DFT results

When an isolated slab with 6 metal-atom layers built from bulk antipolar Pbca ZrO2 in the (001) orientation (orientation referred to a 10.1 Å × 5.3 Å × 5.1 Å cell, uncovered faces, each 53 Å² cell containing 2 Y in place of central-layer Zr plus 1 O vacancy) is calculated with one-shot HSE06 on r2SCAN+rVV10 orbitals and geometries (remark: not checked against measurements; the doped film is only metastable; includes a rearrangement of a face), the E_sol (from bixbyite Y2O3, releasing m-ZrO2) is 0.218 eV per Y.
When a free-standing (10-10) film of 6 cation layers cut from wurtzite (P63mc) AlN (3×2 cell, bare, doped with 1 Y for Al per 92 Å² cell, dopants in the middle layers) is calculated with LDA on r2SCAN+rVV10 geometries (remark: not checked against measurements), the solution energy (taking up rock-salt YN and giving off wurtzite AlN) is 1.923 eV per Y and the magnitude of the change in the vacuum-level step ΔE_vac due to doping is 0.07 eV.
We ran PBEsol on r2SCAN+rVV10 geometries on a free-standing (101) film of 6 cation layers cut from tetragonal (P42/nmc) Hf0.5Zr0.5O2 (indexed on a 3.6 × 3.6 × 5.2 Å cell, Hf and Zr in alternate planes, with 2 H2O taken up on each face, doped with 2 Y for Hf and 1 O vacancy per 45 Å² cell, dopants in the outermost cation layer at the face with the higher vacuum level before doping) (remark: not checked against measurements) and found that its E_sol (from bixbyite Y2O3, releasing m-HfO2) is -0.577 eV per Y.
We ran LDA on r2SCAN+rVV10 geometries on an unsupported 6-cation-layer HfO2 (001) slab cleaved from the monoclinic P21/c phase (p(2×1), clean surfaces, 1 Y on Hf sites plus 1 H interstitial per 53 Å², dopants in the top cation layer) (remark: not checked against measurements) and found that its solution energy for uptake of bixbyite Y2O3 and H2O and release of monoclinic HfO2 is -1.983 eV per Y and its change in the vacuum level difference across the slab relative to the undoped slab (surface closer to the dopants minus surface farther away) is -0.64 eV.